tetragonal Y₂SbTe(110) surface in No. 123, thickness t = 9.2 Å by r2SCAN+SOC (remark: doubtful) -> density of states within about 0.2 eV of the Fermi level 0.367 states/eV per atom
rhombohedral Y₈Ge₃PS₄ in No. 166, Geᵢ⁰, supercell size: 32 atoms by DFT-LDA -> density of states within about 0.4 eV of the Fermi level 0.266 states/eV per atom
monoclinic NbVO₅(010) surface in No. 11, thickness t = 9.2 Å by HISS -> calculated smallest direct gap 3.918 eV
USiSe in I4/mmm by HSE06 hybrid DFT -> largest spin moment on one atom 1.874 μB
monoclinic MgLu₂TiO₆ in No. 14, V_Ti⁰, 40-atom cell, μi = μi(pure element) by AM05 (remark: doubtful: it includes the strain energy of another functional's geometry) -> formation energy 15.49 eV
monoclinic Al₂InGaTeSe₃ in No. 6 by PET-MAD-S 1.6+D3(BJ) (machine-learned potential) -> volume 27.1 Å³ per atom
orthorhombic La₂Pd₄As₃Te in No. 21, Pb_As (5-fold site), 1 out of 9 by HSE06 hybrid DFT -> density of states within about 0.4 eV of the Fermi level 0.349 states/eV per atom
HfNb2Sn in P21/m, (010) surface, 3.6 Å film by PET-OMAD-S (machine-learned potential) (remark: doubtful) -> surface energy 1.99 J/m²